Computed values

* the reaction Rh(CH2CHCHCH2)* → Rh(CH2CHCCH2)* + H* on Rh(111): r2SCAN+rVV10//rev-vdW-DF2 (remark: this method puts whole depositions too far uphill; the slab's lower magnetic state isn't used) reaction energy (each species adsorbed separately) -0.20 eV
* hydroxylated monoclinic ZrO2(-111), with 4.5 bridging OH per nm², reaction Hf(NMe2)4 → Hf(NMe2)3* + NMe2* (Hf(NMe2)4 = tetrakis(dimethylamido)hafnium), 1.33 nm² cell: HSE06-D3(BJ)//r2SCAN+rVV10 (remark: not checked against measurements) reaction energy (from the separated reactants to the adsorbed products) -2.82 eV
* CHOH(ads) → COH(ads) + H(ads) on Al-terminated θ-phase CuAl2(001): rev-vdW-DF2 (remark: not checked against measurements) reaction energy (each species adsorbed separately) 1.04 eV
* a-SiO2 with a surface OH coverage of 4.1 per nm², reaction O-H* + HfCp2Me2 → O-Hf(C5H5)2Me* + CH4 (HfCp2Me2 = bis(cyclopentadienyl)dimethylhafnium) at a full inhibitor layer of acetic acid (bound by AcOH + OH* → C2H3O2* + H2O; 3.4 per nm²), surface cell area 1.45 nm²: optB88-vdW//r2SCAN+rVV10 (remark: not checked against measurements; a spectator ligand has slipped on or left its metal; one patch of a glass that a learned potential made; the slab has a lower form) reaction energy (from the separated reactants to the adsorbed products) -0.98 eV, reaction energy (from the separated reactants to the separated products) -0.78 eV